First-principles data

When L12 Ag3Au in #221 is calculated with EAM (force field), the mean atomic volume is 16.8 Å^3/atom.